Calculated properties

formula, symmetry, system, theory, remark, C-N bond distance at the defect site [Å], net integrated spin magnetization [Bohr magnetons]
wurtzite AlN, P63mc, "interstitial C, charge 0, Cs symmetry", r²SCAN, the ground state's spin is unsure, 1.311, 2